Computed values

Within DFT-PBEsol, ordered Sc0.6In0.4N (space group #166) (+2.4% biaxial (0001) strain at constant perpendicular cell length) is found to have a me* of 0.64 m0.

Ca2LaCP (space group P4mm) was studied in DFT-r2SCAN, where its length of lattice vector a equals 4.615 Å, its lattice parameter c equals 6.015 Å, its density ρ equals 3.397 g/cc, its ⟨dNN⟩ equals 2.486 Å, its shortest bond length from La to its first coordination sphere equals 2.248 Å and its distance from lanthanum to the furthest atom in its first coordination sphere equals 2.248 Å.